Within r2SCAN, the (101) surface of Fe7Ir [P4/mmm] (ending in half a plane of Fe over 2 Fe and FeIr) is found to have an electron work function of 3.94 eV.

Within r2SCAN with HSE06 band edges, a Ba(Rb) center in RbZnH₂Se₂O₆Cl [P2/c] (Δμ at the growth limit of lowest defect ΔH_f) (remark: further charges may be stable) is found to have a formation energy in the +1 charge state with the Fermi level at the valence band maximum of -1.86 eV.

Within r2SCAN+rVV10 with HSE06 band edges, an Al(Ge) center in Ag₂GeTe₂S [Cmc2₁] (Δμ at the growth limit of lowest defect ΔH_f) is found to have a defect formation energy with E_F halfway between the VBM and CBM of 0.68 eV.

The (001) facet of VSrHTeO₆ [P2₁/c] (terminated by H over O (out of TeO), O, O, Te (out of TeO) and VO, from the bulk band edges) was studied in HSE06, where its CBM depth below vacuum equals 3.08 eV.

The (11-21) facet of AgYbSi [P-62m] (terminated by 2 Si over 2 Yb) was studied in r2SCAN, where its electron work function equals 3.97 eV.

The (103) facet of Co₂CaSi₂ [I4/mmm] (terminated by Co over Si) was studied in r2SCAN, where its surface energy equals 1.60 J/m².

Within r2SCAN+rVV10 with HSE06 band edges, an In(Cd) center in CdRbCl₃ [Pnma] (remark: further charges may be stable) is found to have a (+/-) charge transition level above the VBM of 3.62 eV and a (+/-) charge transition level below the CBM of 1.50 eV.

Within HSE06, a nearest-neighbor C(O)–V(O) pair in α-quartz SiO₂ (remark: C_O–v_O(-2) has rearranged away from the named sites) is found to have a μ_spin(q = -2) of 0 μ_B.

A neutral Si vacancy in pyrite-type SiP2 [Pa-3] (Si-rich) was studied in r2SCAN (remark: ends as P on Si's site beside a vacancy of P), where its formation energy without structural relaxation equals 3.31 eV.

Within r2SCAN, the (011) facet of Ni₅CaSi₂ [Immm] (terminated by Ni over Si) is found to have an electron work function of 4.47 eV.

The (101) facet of CuTlSe [P4/nmm] (terminated by Se over Cu) was studied in r2SCAN+rVV10, where its surface energy equals 0.35 J/m².

Within DD-RSH-CAM, a Te(Cd) center in CdTe [P6₄22] is found to have a (2+/+) charge transition level above the VBM of 0.22 eV, a (2+/+) charge transition level below the CBM of 0.92 eV, a (+/0) charge transition level above the VBM of 0.54 eV, a (+/0) charge transition level below the CBM of 0.59 eV, a (0/-) charge transition level above the VBM of 1.02 eV and a (0/-) charge transition level below the CBM of 0.11 eV.